Task: estimate the hybrid DFT (HSE06) result for F_O-Y_Hf in o-HfO2 in Pca21 (charge -1, spin 1/2, on the O site with 3 Hf at a mean 2.10 Å, about C1 symmetry, nucleus: Hf with 6 O at 2.07 to 2.40 Å and 1 F at 2.16 Å, with the most spin) (remark: hardly checked against measurements for such a metal; this charge is never the stable one; the electron may be partly the host's own; the orbital term is left out, and may be large; the isotropic part lacks core polarization).
Answer: smallest-magnitude principal value of the ¹⁷⁷Hf hyperfine tensor -4.22 MHz, intermediate-magnitude principal value of the ¹⁷⁷Hf hyperfine tensor 12.7 MHz and ¹⁷⁷Hf HFC principal value Aii (greatest in magnitude) -12.9 MHz